DFT results

RPBE on rescaled rev-vdW-DF2 geometries gives Rh on one Ti site 2.2 Å below the TiN(100) surface (remark: the same calculation in rev-vdW-DF2 missed its lab check on pure metals) a substitution energy (Rh taken from solid Rh, Ti returned to solid Ti) of 5.11 eV and a segregation energy (from the like site 4.2 Å deep, negative if this site is favored) of -0.37 eV. r2SCAN meta-GGA predicts that brittle cleavage on a (001) plane containing an interstitial oxygen layer in MoSi₂ (molybdenum disilicide) in I4/mmm (C11b structure, 2.44 O per nm² or 1 per 4 primitive cells of the plane, charge-neutral cell, cleaved between atomic planes 1.33 Å apart, Si-terminated on both sides) (remark: not checked against measurements) has a change in the rigid work of separation per O atom (from the pure crystal's) of -2.25 eV, a peak traction (in rigid separation) of 29.8 GPa and a relative change in the peak traction (from the pure crystal's) of -15.6 %.